First-principles data

formula & space group & case & theory & remark & magnetic moment [μB/atom] \\
\hline
L12 NiPt$_{3}$ & - & - & DFT (LDA) & not the ground state & 0.25 \\
Ta2MoCo & Fm-3m & (110) surface, 6.7 Å film & rev-vdW-DF2 & - & 0.08 \\
Cr$_{2}$SbTe & P-6m2 & (11-20) slab, 4.0 Å thick & DFT (LDA) & - & 1.65 \\
orthorhombic B$_{4}$Fe & - & (010) slab, 7.9 Å thick & WC & - & 0.06 \\
O3-type NaCrS2 & R-3m & (11-20) surface, 8.8 Å film & DFT (LDA) & - & 0.75 \\
Fe$_{6}$Ge$_{4}$Li & R-3m & (0001) slab, 19.2 Å thick & DFT-PBEsol & doubtful & 0.93 \\
Ga$_{2}$MnTi & Pmmm & - & DFT-PBE & - & 0.57 \\
L10 NiPd & P4/mmm & (110) surface, 5.7 Å film & DFT (r2SCAN) & - & 0.65 \\
CoNiPd & P3m1 & (11-20) slab, 3.9 Å thick & DFT-PBEsol & - & 1.02 \\
FeNi$_{4}$ & Immm & (001) slab, 6.1 Å thick & vdW-DF-cx & - & 1.02 \\
O$_{3}$RuV & R3c & - & DFT (LDA) & - & 0.19 \\
Mn$_{2}$NiPd & I4/mmm & - & DFT-PBEsol & not the ground state & 2.18 \\
FeMo$_{2}$ & Fmmm & - & DFT-PBE & - & 0.71 \\
Fe2CoNi & P4/mmm & (110) surface, 8.1 Å film & DFT-PBE & - & 1.98 \\
NiO & Fm-3m & - & LDA (VWN) & not the ground state & 0.00 \\
CeFeSi & P4/nmm & (100) slab, 4.0 Å thick & DFT-PBEsol & - & 0.00 \\
BaFe$_{2}$OS$_{2}$ & Pmmn & (100) slab, 7.7 Å thick & DFT-PBEsol & - & 1.14 \\
Br$_{6}$NiSn & R3 & - & PW91 & - & 0.25 \\
LiLaVO4 & P4/nmm & - & HSE03 & - & 0.14 \\
Ni$_{2}$Pd & P-3m1 & (10-10) slab, 4.6 Å thick & DFT-PBE & doubtful & 0.62 \\
Fe5PtNi4 & Pmmm & - & AM05 & - & 1.64 \\
CdMn$_{4}$S$_{8}$Zn & F-43m & - & DFT-PBEsol & - & 0.59 \\
CrOBr & Pmmn & sheet, 1 layer & DFT (LDA) & - & 1.00 \\
FeNi & P-6m2 & (11-20) slab, 6.2 Å thick & optB88-vdW & - & 1.72 \\